Computed values

We ran HSE06 on the complex formed by nitrogen at the oxygen position and nitrogen at the oxygen position in tetragonal GeO2 (charge 0, spin 1, about C2h symmetry, nucleus: Ge with 5 O at 1.88 to 1.89 Å and 1 N at 1.94 Å, 1.94 Å from the atom with the most spin, mean of 2 alike) and found that its e²qQ/h of ⁷³Ge is -15.0 MHz, its η is 0.31, its N↑ − N↓ in the atom's Voronoi cell is -0.007 electrons, its l = 0 projected spin population in the atom's PAW sphere is -0.005 electrons and its p contribution to the site's PAW-sphere spin magnetisation is -0.009 electrons.